Computed values

hexagonal Ti4C2SbTe (space group P-6m2, #187) by r2SCAN -> n(Sb 5p) per atom summed over filled states 3.6, Sb 5p-band center vs. EF (occupied states) -3.70 eV, n(Te 5s) per atom summed over filled states 1.7, Te 5s-band center vs. EF (occupied states) -12.70 eV, n(Te 5p) per atom summed over filled states 4.4, Te 5p-band center vs. EF (occupied states) -4.47 eV
rhombohedral Cs4PbF6 (space group R-3c, #167) by r2SCAN -> n(Cs 5p) per atom summed over filled states 5.9, centre of gravity of the occupied Cs 5p states with respect to the top of the valence band -6.63 eV, n(Pb 6s) per atom summed over filled states 1.8, centre of gravity of the occupied Pb 6s states with respect to the top of the valence band -4.78 eV, n(Pb 6p) per atom summed over filled states 0.8, centre of gravity of the occupied Pb 6p states with respect to the top of the valence band -3.23 eV
monoclinic La2CoGe (space group P21/m, #11) by r2SCAN -> n(Ge 4s) per atom summed over filled states 1.3, Ge 4s-band center vs. EF (occupied states) -8.30 eV, n(Ge 4p) per atom summed over filled states 3.0, Ge 4p-band center vs. EF (occupied states) -2.18 eV
cubic Ba2PdNbO6 (space group Fm-3m, #225) by r2SCAN -> n(Ba 5p) per atom summed over filled states 5.9, Ba 5p-band center vs. EF (occupied states) -11.86 eV, n(Pd 4d) per atom summed over filled states 8.1, Pd 4d-band center vs. EF (occupied states) -3.90 eV, n(Nb 4d) per atom summed over filled states 2.6, Nb 4d-band center vs. EF (occupied states) -4.94 eV